compound  symmetry  theory  average first-shell bond length around the Y site [angstrom]
Sn₃PdY₂  Cm  DFT-r2SCAN  3.434